formula; symmetry; case; method; remark; formation energy [eV]
HfTiCO; R3m; neutral Ti-on-Hf antisite, 28-atom cell, from the pure elements; PET-OMat-S (machine-learned potential); -; 0.0
AlGaN2; P3m1; neutral Ga-on-Al antisite (site 1 of 2), 32-atom cell, from the pure elements; PW91; doubtful: it includes the strain energy of another functional's geometry; 2.1
Mo2Se3Te; Pmn21; neutral Se-on-Mo antisite (next to 6 Se), 24-atom cell, from the pure elements; PBE+D3(BJ); -; 5.0
lutetium pyrosilicate (Lu2Si2O7); C2/m, No. 12; Va_Si× defect, 33-atom cell, from the pure elements; DFT-PBE; -; 15.5
NbSSe; P-6m2; neutral Nb vacancy (next to 6 S), 24-atom cell, from the pure elements; DFT (LDA); doubtful: it includes the strain energy of another functional's geometry; 6.0
zinc oxide (ZnO); -; Va_Zn× defect, 36-atom cell, Zn-rich; PET-OMat-S (machine-learned potential); -; 5.3
tungsten diarsenide (WAs2); C2/m, No. 12; Va_W× defect, 36-atom cell, As-rich; MACE-MPA-0 (machine-learned potential); -; 1.0
gallium antimonide (GaSb); -; Ga_Sb× defect, 32-atom cell, Sb-rich; PBEsol+D3(BJ); doubtful: it includes the strain energy of another functional's geometry; 1.1
HfTiNbN3; I4mm, No. 107; Va_N× defect (next to 4 Hf, 1 Nb and 1 Ti), 30-atom cell, from the pure elements; MACE-MPA-0 (machine-learned potential); -; 2.8
BiSb3S3Te3; -; Va_S× defect (next to 1 Bi and 2 Sb) in a sheet, 20-atom cell, from the pure elements; DFT-PBE; -; 1.2
ordered Ge0.5Si2.5N4; R-3m, No. 166; Ge_Si× defect (6-fold site), 28-atom cell, from the pure elements; AM05; doubtful: it includes the strain energy of another functional's geometry; 3.1
ordered Ge0.125Si0.875; P-4m2, No. 115; Ge_Si× defect (site 2 of 4), under -3% of biaxial strain in the (001) plane, 32-atom cell, Si-rich; DFT-PBE; -; -0.1
NbMo2CN2; P-6m2, No. 187; Va_Nb× defect, 24-atom cell, from the pure elements; PET-OMAD-S (machine-learned potential); -; 2.0
PbSiGe2; R3m; neutral Pb-on-Si antisite, 28-atom cell, from the pure elements; MS2; doubtful: it includes the strain energy of another functional's geometry; 0.2
As2Se3; C2/m; neutral Se vacancy (site 2 of 3), 30-atom cell, As-rich; PET-MAD-S 1.6+D3(BJ) (machine-learned potential); -; 1.0
m-zirconia; -; H_i× defect, 24-atom cell, Zr-rich; MACE-MPA-0 (machine-learned potential); -; 0.3
C49 hafnium disilicide; -; Va_Si× defect (next to 4 Hf and 4 Si), 30-atom cell, Si-rich; WC; doubtful: it includes the strain energy of another functional's geometry; 1.8
tantalum pentoxide (Ta2O5); Cmmm, No. 65; Ta_i× defect, 28-atom cell, Ta-rich; DFT-PBEsol; -; 2.5
ordered Sn0.75Si0.25C; P-43m, No. 215; Va_C× defect, 32-atom cell, from the pure elements; DFT-PBE; doubtful: it includes the strain energy of another functional's geometry; 1.3
potassium niobate (KNbO3); Pm, No. 6; H_i× defect, 30-atom cell, from the pure elements; DFT-PBE; doubtful: it includes the strain energy of another functional's geometry; 0.7
ordered WSe0.25S1.75; -; Va_S× defect (site 3 of 3) in a sheet, 36-atom cell, from the pure elements; DFT (LDA); doubtful: it includes the strain energy of another functional's geometry; 3.4
W2Mo2SeTe7; P3m1, No. 156; Va_W× defect (next to 3 Se and 3 Te), 36-atom cell, from the pure elements; vdW-DF-C09; doubtful: it includes the strain energy of another functional's geometry; 3.1
Ta3MoSe8; P1, No. 1; Va_Ta× defect (site 1 of 3), 24-atom cell, from the pure elements; optB88-vdW; doubtful: it includes the strain energy of another functional's geometry; 3.4
GaAlO3; R-3, No. 148; Va_Ga× defect, 40-atom cell, from the pure elements; DFT-PBEsol; -; 9.2